Computed values

We ran r2SCAN+rVV10 on the band of the bend of OH bonded to Hf and In (mixed with the Hf-O stretch of OH bonded to Hf and In; the lower in wavenumber of 2 such; one mode per cell) at the reacting site after the step O-H* + HfCl4 → O-HfCl3* + HCl on hydroxylated bixbyite In2O3(111), with 3.4 bridging OH per nm² (1.8 nm² cell) (remark: such values missed their lab check in r2SCAN+rVV10; the product may have lower forms) and found that its harmonic wavenumber is 517 cm-1 and its harmonic wavenumber with D in place of H is 446 cm-1.

When the reaction SiH3CH3* → SiH2CH3* + H* on Ru/Si-terminated CsCl-type RuSi(110) precovered with 7.2 Cl per nm² (0.97 nm² cell) is calculated with harmonic transition-state theory on r2SCAN+rVV10//rev-vdW-DF2 (remark: the same calculation in rev-vdW-DF2 missed its lab check on clean surfaces' barriers; the surface itself rearranges; the layer rearranges into a higher form than its reference, and a lower one may exist), the log10 of the backward rate constant in s⁻¹ (300 °C, per site at unit coverages) is 7.3 and the log10 of the reaction probability per collision from the gas (300 °C, if the layer doesn't block it) is -0.7.

We ran r2SCAN on an O atom (bonded to 1 In, 2 Ga and 1 Zn; 2.75 Å from the defect) at an O vacancy (charge 0; the missing O was bonded to 1 In and 2 Ga; nearest metals Ga at 1.4 Å, Ga at 1.5 Å, In at 3.3 Å, In at 3.4 Å and Ga at 3.5 Å) in amorphous In-Ga-Zn oxide (In:Ga:Zn = 1:2:1) (remark: not checked against measurements; a learned potential made the glass; includes a lasting rearrangement of the glass; with the core hole its sign may differ) and found that its initial-state O 1s binding-energy shift (relative to its element's mean in the defect-free film) is 0.29 eV and its initial-state O 1s binding-energy shift (relative to the same atom without the defect) is 0.15 eV.

When vacancy-compensated Ho-doped HfO2 (monoclinic, P21/c) with 12.5% Ho on cation sites and 3.12% vacancies on O sites (no applied stress, one SQS realization with cell contents Hf28Ho4O62) is calculated with r2SCAN+rVV10, the density is 9.872 g/cm³ and the effective polar phonon frequency is 335 cm-1.

When a shorted capacitor of polar (Pca21) Hf0.5Zr0.5O2 (111) between Ir(111) electrodes (6 cation planes thick, ordered alloy, fcc Ir strained to fit the film, abrupt single-domain model, polarization counted from cubic fluorite, with 1/2 H added for each outermost cation at its top interface, polarized toward the top interface) is calculated with r2SCAN+rVV10 (remark: not checked against measurements), the shift of the top interface's electron barrier from the stoichiometric interface's is -0.26 eV.

We ran r2SCAN+rVV10 on a single Ge adatom on W(211) (remark: not checked against measurements; the program warned about an electronic state; the slab's magnetism may be an artefact) and found that its adsorption energy from the free atom (negative if bound) is -5.899 eV.

When an O atom (bonded to 4 Al at 1.77 to 2.14 Å; 2.0 Å from the defect's centre; 2.6 Å into the amorphous Al2O3 from the interface at the C face (000-1) of 4H-SiC) at an O vacancy (charge 0; 2.1 Å into the amorphous Al2O3 from the interface at the C face (000-1) of 4H-SiC) in a stack of Al2O3/4H-SiC(0001) is calculated with r2SCAN ΔSCF on HSE06 geometries (remark: atoms' shifts narrowly missed their lab check; one small model of the interface), the core-level O 1s binding-energy shift (relative to the mean line inside the amorphous Al2O3 without the defect) is 0.00 eV.

When a vacant oxygen site in theta-aluminum oxide in C2/m, No. 12 (oxygen site having 3 aluminum neighbours, mean distance 1.83 Å, excess of spin-up over spin-down worth 1 μB at charge +1 and 0 μB at charge 0, charge 0 relaxed to a metastable form) is calculated with HISS (remark: one charge is never the lowest (negative U); such values missed their lab check), the emission width at 0 K (electron capture at charge +1) is 0.71 eV and the emission width at 0 K (hole capture at charge 0) is 0.77 eV.

When a gold-for-silicon substitution in 4H-silicon carbide (4H polytype, Si(h) site, q = -2, S = 1/2, symmetry ~Cs) is calculated with PBEsol on HSE06 geometries, the net spin on all the Au atoms is 0.22 electrons, the net spin on all the C atoms is 0.66 electrons and the net spin on all the Si atoms is 0.12 electrons.

When the reaction Cu(CF3C(O)CC(CF3)O)(cod)* → Cu(cod)* + CF3C(O)CC(CF3)O* on Cu(111) (cod: 1,5-cyclooctadiene) is calculated with harmonic transition-state theory on rev-vdW-DF2 (remark: this method missed its lab check on barriers; no saddle, as the path falls straight to the products), the log10 of the forward rate constant in s⁻¹ (200 °C) is 12.4, the log10 of the forward rate constant in s⁻¹ (300 °C) is 12.3 and the log10 of the forward rate constant in s⁻¹ (400 °C) is 12.2.

We ran G0W0@ωB97X-D3(BJ)//ωB97X-D3(BJ) on gaseous SnCl3(NHMe) (name: trichloro(methylamido)tin) (remark: not checked against measurements) and found that its binding energy of occupied level 14 (counted from the highest, with levels of like energy grouped) is 27.7 eV.

We ran r2SCAN+rVV10 on the ligand transfer F* + BCl3 → Cl* + BFCl2, which hands Cl to a top Ga atom (originally bonded to 3 F and 2 O) on fluorine-passivated β-Ga2O3(010) with 11.6 fluorine atoms per nm² (1.37 nm² surface cell) (remark: this method missed its lab check on barriers; a higher saddle may lie on the way; a more strongly bound state lies off this path; no saddle was found; the ligand ends on another atom; the surface is metastable, as it has a lower form) and found that its overall barrier (largest rise from any state to a later one, desorption included) is 0.63 eV.

We ran TASK on hydrogen interstitial close to the amorphous HfO2/amorphous In2O3 interface (d = 0.6 Å from interface 1 into a-In2O3, bonding: 1 O (q = +1), 2 Hf + 1 In (q = -1)) (remark: one site in one model; shallow levels aren't counted; its depth differs with its charge) and found that its stable charge across the gap of amorphous In2O3 is 1 e.

We ran PBEsol ΔSCF on HSE06 geometries on an O atom (bonded to 2 Si at 1.64 to 1.65 Å with an angle of 113°; 3.2 Å from the defect's centre; 5.2 Å into the amorphous SiO2 from the interface) at an O vacancy with added H (charge +1; 5.7 Å into the amorphous SiO2 from the interface) in a stack of a-SiO2/a-InGaZnO4 stack (model 2) (remark: atoms' shifts narrowly missed their lab check; one small model of the interface) and found that its core-level O 1s binding-energy shift (relative to the same atom without the defect) is 0.73 eV, its initial-state part of the O 1s shift (relative to the same atom without the defect) is 0.76 eV and its final-state (screening) part of the O 1s shift (relative to the same atom without the defect) is -0.03 eV.

When the scandium–tungsten complex (Sc_Hf–W_Hf) in monoclinic hafnia (charge +1, atom: W with 7 O at 1.86 to 2.21 Å, part of the defect) is calculated with r2SCAN, the Bader charge of W (ground state) is 3.04 e.

We ran LAK with a full core hole on r2SCAN geometries on an O atom (neighbours Zn at 1.82 Å (which has 3 O), Zn at 2.00 Å (4 O), Zn at 2.06 Å (4 O), Zn at 2.16 Å (4 O); 2.46 Å from the defect) at an O vacancy (charge +2; the missing O was bonded to 4 Zn; nearest metals Zn at 2.1 Å, Zn at 2.3 Å, Zn at 2.3 Å, Zn at 2.4 Å and Zn at 2.9 Å) in gallium zinc oxide (amorphous, 1 Ga per 5 Zn) (remark: such values missed their lab check; a learned potential made the glass) and found that its shift of the onset of the O K-edge absorption (relative to the same atom without the defect) is -0.47 eV and its shift of the centroid of the O K-edge absorption (relative to the same atom without the defect) is -0.01 eV.